1. In2Al3As5 (R3m): PET-OMat-S (machine-learned potential) formation energy -0.36 eV per atom
2. TaScBa$_2$O$_6$ (P4/mmm): HSE06 formation energy -3.30 eV per atom
3. In$_2$Sc$_4$N (I4/mmm): r2SCAN+rVV10 formation energy -0.97 eV per atom
4. SnCu$_4$Au (F$\bar{4}$3m): PBEsol formation energy -0.01 eV per atom
5. CuAg$_2$AsTe$_4$ (I$\bar{4}$): MS2 (remark: doubtful: it includes the strain energy of another functional's geometry) formation energy 0.04 eV per atom
6. Tl$_2$Mg$_6$N (Fm$\bar{3}$m): optPBE-vdW formation energy -0.24 eV per atom
7. VTaO$_5$ (P$\bar{1}$): r2SCAN+D3(BJ) formation energy -2.74 eV per atom
8. Ga$_3$AgAs$_2$Se$_2$ (P$\bar{4}$m2): r²SCAN formation energy -0.48 eV per atom
9. Al$_2$V$_3$HfC$_2$ (P3m1): r2SCAN+SOC formation energy -0.60 eV per atom
10. MgZn7Si4 (P-43m): PBEsol formation energy 0.09 eV per atom
11. AlLaGe (P6/mmm): MACE-MPA-0 (machine-learned potential) formation energy -0.62 eV per atom
12. Fr2Rb6Te3Se (Fmm2): SCAN (remark: doubtful: it includes the strain energy of another functional's geometry) formation energy -1.15 eV per atom